Simulation summary

Formula; Symmetry; Case; Method; Remark; Eigenvalue of A(²⁹Si) closest to zero [MHz]; ²⁹Si hyperfine parameter A2 (principal values ordered by magnitude) [MHz]; Largest-magnitude principal component of A(²⁹Si) [MHz]
4H-silicon carbide; -; molybdenum interstitial, 4H polytype, charge +2, spin 1, about Cs symmetry, nucleus: Si with 4 C at 1.77 to 2.07 Å and 1 Mo at 2.20 Å, 2.2 Å from the atom with the most spin; HSE06; "the ground state is unsure; the isotropic part lacks core polarization"; 10.9; 13.1; 13.3
diamond cubic silicon; Fd-3m, #227; tellurium–fluorine complex (Te_Si–F_i), charge 0, spin 1/2, about C3v symmetry, nucleus: Si with 4 Si at 2.35 to 2.36 Å, 5.79 Å from the atom with the most spin, mean of 6 alike; HSE06; "the cell is far too small for this state; sensitive to the k-mesh; the isotropic part lacks core polarization"; -18.1; -18.3; -19.2
alpha-quartz silica; P3_221, #154; gallium–gallium complex (Ga_Si–Ga_Si), charge -1, spin 1/2, about C1 symmetry, nucleus: Si with 4 O at 1.58 to 1.63 Å, 3.62 Å from the atom with the most spin; HSE06; the isotropic part lacks core polarization; 0.51; 1.34; 1.51
zircon-type ZrSiO4; -; vacancy–hydrogen complex (V_O–H_i), charge 0, spin 1/2, about Cs symmetry, nucleus: Si with 1 H at 1.47 Å and 3 O at 1.61 to 1.62 Å, 3.2 Å from the atom with the most spin; HSE06; "this charge is never the stable one; the isotropic part lacks core polarization"; -220; -221; -238
hafnium silicate; I4_1/amd, #141; silicon–vacancy complex (Si_Hf–V_Hf), charge -1, spin 1/2, about C1 symmetry, nucleus: Si with 4 O at 1.59 to 1.67 Å, part of the defect, 3.94 Å from the atom with the most spin; HSE06; the isotropic part lacks core polarization; 0.23; 0.24; -0.42
beta-silicon nitride; -; magnesium–titanium complex (Mg_Si–Ti_Si), charge -1, spin 1/2, about C1 symmetry, nucleus: Si with 4 N at 1.72 to 1.74 Å, 1.74 Å from the atom with the most spin, the higher in isotropic coupling's size of 2 such; HSE06; the isotropic part lacks core polarization; 28.5; 28.8; 29.4
zinc-blende SiGe; F-43m, #216; phosphorus–phosphorus complex (P_Ge–P_Si), an ordered alloy, charge +1, spin 1/2, about C3v symmetry, nucleus: Si with 1 P at 2.30 Å and 3 Ge at 2.40 to 2.42 Å, 4.03 Å from the atom with the most spin, mean of 3 alike; HSE06; the isotropic part lacks core polarization; 6.11; 7.88; 8.59